Simulation summary

Crystal & Case & Theory & Remark & log10 of the reaction rate per free site (s⁻¹) from the gas at 1 Torr and 25 °C & log10 of the reaction rate per free site (s⁻¹) from the gas at 1 Torr and 250 °C & log10 of the reaction rate per free site (s⁻¹) from the gas at 1 Torr and 600 °C & log10 of the rate constant (s⁻¹) from the adsorbed state at 25 °C & log10 of the rate constant (s⁻¹) from the adsorbed state at 250 °C & log10 of the rate constant (s⁻¹) from the adsorbed state at 600 °C \\
\hline
Si(111), with one F on each top Si atom & etch step (*Si)3Si• + BCl3(g) → (*Si)3SiCl + BCl2(g) (the dangling bond taking Cl from BCl3), 1.15 nm² cell & transition-state theory on r²SCAN+rVV10 & this method missed its lab check on barriers; semilocal DFT tends to lower or remove radicals' barriers; the products lie above the transition state & -10.7 & -5.0 & -1.8 & -4.3 & 3.1 & 7.0 \\